crystal & space group & case & method & remark & surface energy [J/m²] \\
\hline
BaLa$_{2}$O$_{4}$ (3 0 2) & Pnma, #62 & - & r²SCAN+rVV10 & - & 0.97 \\
Cu$_{2}$In$_{2}$Se$_{3}$S (1 1 $\bar{1}$) & C2, #5 & - & DFT (r2SCAN) & - & 0.43 \\
BaY$_{2}$S$_{4}$ (1 0 0) & Pnma, #62 & - & DFT (r2SCAN) & - & 0.65 \\
Co7Ir & Fm-3m & (211) surface & DFT (r2SCAN) & - & 2.59 \\
Sc$_{3}$Ir (1 0 0) & Pnma, #62 & - & DFT (r2SCAN) & - & 1.30 \\
Ag$_{4}$Te$_{5}$S (1 0 0) & Pmmn, #59 & - & DFT (r2SCAN) & - & 0.26 \\
MgZnTeSe (01$\bar{1}$8) & R3m, #160 & - & DFT (r2SCAN) & - & 0.40 \\
AgPN$_{2}$ (1 0 0) & I$\bar{4}$2d, #122 & - & r²SCAN+rVV10 & - & 1.95 \\
half-Heusler MgCuSb & F-43m & (210) surface & DFT (r2SCAN) & - & 0.88 \\
BaSb$_{8}$ (1 0 1) & P$\bar{1}$, #2 & - & DFT (r2SCAN) & - & 0.28 \\
AuCu3-type LuGa$_{3}$ (1 1 1) & - & - & DFT (r2SCAN) & - & 0.92 \\
Rb12Au6O & R-3 & (10-10) surface & r²SCAN+rVV10 & - & 0.19 \\
TbDy$_{2}$Ru (0 2 1) & Pnma, #62 & - & DFT (r2SCAN) & perhaps lowered by a distortion & 1.14 \\
SrSn$_{3}$Te$_{4}$ (01$\bar{1}$8) & R$\bar{3}$m, #166 & - & r²SCAN+rVV10 & - & 0.32 \\
spiroffite (Mn$_{2}$Te$_{3}$O$_{8}$) & - & (0 0 1) slab & r²SCAN+U & - & 0.40 \\
TiO & Fm-3m & (100) surface & DFT (r2SCAN) & perhaps lowered by a distortion & 0.89 \\